{"compound": "Sb-doped anatase TiO₂ (4 Sb on Ti sites and 1 Ti vacancy per 16 formula units)", "system": "most stable configuration found, fully relaxed cell, P1 symmetry", "method": "HSE06 on r2SCAN+rVV10 geometries", "remark": "not checked against measurements", "theoretical band gap [eV]": 4.2}
{"compound": "amorphous InZnO_x (In/Zn = 2/1)", "system": "In atom (with a share of the trapped electrons; neighbours O at 2.06, 2.14, 2.21 and 2.24 Å; nearest metal Zn at 2.73 Å; 5.04 Å from the defect) at interstitial H (charge -1; as a hydroxyl; nearest metals Zn at 2.3 Å, Zn at 2.4 Å, Zn at 2.7 Å, In at 2.7 Å and In at 3.0 Å)", "method": "HSE06 on r2SCAN geometries", "remark": "such values missed their lab check, which had only other elements; a learned potential made the glass; it may ionize in a larger cell; metals trap two of the electrons, and in HSE06 such forms are almost never as stable as charge +1", "quadrupole coupling C_Q of ¹¹⁵In [MHz]": 133, "field-gradient asymmetry η": 0.70}
{"compound": "monoclinic HfO₂", "system": "vacant oxygen site paired with calcium at the hafnium position, charge +1, spin 1/2, on the O site with 3 Hf at a mean 2.08 Å, about C1 symmetry, nucleus: Ca with 6 O at 2.20 to 2.32 Å, part of the defect, 2.26 Å from the atom with the most spin", "method": "DD-PBE0 on HSE06 geometries", "remark": "this charge is never the stable one; the isotropic part lacks core polarization", "isotropic ⁴³Ca hyperfine coupling a [MHz]": 2.27, "axial ⁴³Ca hyperfine coupling b (A∥ = a + 2b) [MHz]": -0.65}
{"compound": "reaction cyclo[CCCHCHCHCH]* → CCHCHCHCHC* on Si/Ti-terminated C54-TiSi2(131) (axes a < b < c)", "method": "harmonic transition-state theory on rev-vdW-DF2", "remark": "this method missed its lab check on barriers; a much lower path may exist", "log10 of the forward rate constant in s⁻¹ (200 °C)": -2.0, "log10 of the forward rate constant in s⁻¹ (300 °C)": 0.8, "log10 of the forward rate constant in s⁻¹ (400 °C)": 2.9, "log10 of the backward rate constant in s⁻¹ (300 °C)": 4.7}
{"compound": "La-substituted Pbca ZrO₂ (antipolar orthorhombic), La/(all cations) = 6.25%, compensating O vacancy site fraction = 1.56%", "system": "coherent with the (001) plane of the polar phase at +3% biaxial strain, in its own most stable orientation, one SQS supercell (Zr₃₀La₂O₆₃)", "method": "r2SCAN+rVV10", "remark": "not checked against measurements", "shortest edge of the pseudocubic cell [Å]": 4.940, "middle edge of the pseudocubic cell [Å]": 5.239, "longest edge of the pseudocubic cell [Å]": 5.459}
{"compound": "the reaction NH3* → NH2* + H* on Ir(100)", "method": "r2SCAN+rVV10//rev-vdW-DF2", "remark": "not checked against measurements", "reaction energy (each species adsorbed separately) [eV]": -0.46}
{"compound": "rutile TiO2 with 4 interstitial H and 1 Ti vacancy in 16 formula units", "system": "lowest arrangement found, stress-free, space group P1, the ideal rutile cell's axes a ≤ b", "method": "PBEsol on r2SCAN+rVV10 geometries", "remark": "not checked against measurements; the rutile cell can't hold a distortion that may lower it", "mean Born effective charge of H along a [e]": 0.70, "mean Born effective charge of H along b [e]": 0.71, "mean Born effective charge of H along c [e]": 0.73}
{"compound": "gaseous MnF2", "system": "name: manganese difluoride", "method": "binary-encounter-Bethe (BEB) theory on G0W0 levels//ωB97X-D3(BJ)", "remark": "not checked against measurements", "total electron-impact ionization cross section at 12 eV [Å²]": 0.00565, "total electron-impact ionization cross section at 15 eV [Å²]": 0.265, "total electron-impact ionization cross section at 20 eV [Å²]": 1.39, "total electron-impact ionization cross section at 30 eV [Å²]": 3.13, "total electron-impact ionization cross section at 50 eV [Å²]": 4.90, "total electron-impact ionization cross section at 70 eV [Å²]": 5.65}
{"compound": "Sn_Si in NiSi(010) (Ni/Si-terminated, site depth 5.0 Å)", "system": "c > a > b cell setting", "method": "rev-vdW-DF2", "remark": "this method missed its lab check on pure metals", "substitution energy (Sn taken from solid α-Sn, Si returned to solid Si) [eV]": 1.31}
{"compound": "rutile SnO₂", "system": "rhenium at the tin position, total magnetic moment 0 μB for q = +3 and 1 μB for q = +2", "method": "DFT (r2SCAN)", "remark": "one charge would lose its carrier to a band; such barriers missed their lab check, and real ones can be far lower", "classical capture barrier from the configuration-coordinate curves (electron capture at charge +3) [eV]": 0.43, "Marcus capture barrier (electron capture at charge +3) [eV]": 0.46, "classical capture barrier from the configuration-coordinate curves (hole capture at charge +2) [eV]": 0.30, "Marcus capture barrier (hole capture at charge +2) [eV]": 0.30}
{"compound": "clean Rh(111)", "system": "Al atom (in CH3Al; bonded to C, and to 3 Rh of the surface) of the adsorbed product of the step AlMe2* → AlMe* + Me* (earlier: AlMe3 monomer dissociates at its bond to Me), adsorbed at a surface density of 1.01 × 10¹⁴ per cm²", "method": "PBEsol ΔSCF on r2SCAN+rVV10 geometries", "remark": "its lab check passed, but had no case like this; its calibration, in a metal, may not carry over; the product may have lower forms", "core-level Al 2p3/2 binding energy (from the Fermi level, calibrated to one measured line) [eV]": 72.24}
{"compound": "a Si vacancy with added 3 H near the interface of Si3N4 on Si(001)", "system": "1.2 Å into the Si from interface 1", "method": "DFT (r2SCAN)", "remark": "one site in one model; this method missed its lab check", "N-H bond length (charge state 0) [Å]": 1.014, "harmonic N-H stretch wavenumber (charge state 0) [cm-1]": 3503, "anharmonic N-H stretch wavenumber (charge state 0) [cm-1]": 3342, "harmonic N-D stretch wavenumber (charge state 0) [cm-1]": 2559, "anharmonic N-D stretch wavenumber (charge state 0) [cm-1]": 2474}